SiGe:Mn (F-43m, N_Mn = 3.7×10²⁰ cm⁻³, 1.56% of Ge sites), ordered alloy, periodic array of neutral dopants, at the undoped r2SCAN lattice, no spin-orbit coupling | TASK on r2SCAN geometries (remark: not checked against measurements; its carriers are neither clearly free nor bound) | position of the L conduction-band minimum relative to Ec before doping: 0.541 eV | doping-induced change in the conduction valley offset EL − Ec: 0.011 eV
GaAs (F-43m) with F on 3.12% of the As sites (6.9×10²⁰ cm⁻³), periodic array of neutral dopants, at the undoped r2SCAN lattice, site symmetry mm2, no spin-orbit coupling | TASK on r2SCAN geometries (remark: not checked against measurements) | position of the L conduction-band minimum relative to Ec before doping: 0.337 eV | doping-induced change in the conduction valley offset EL − Ec: -0.110 eV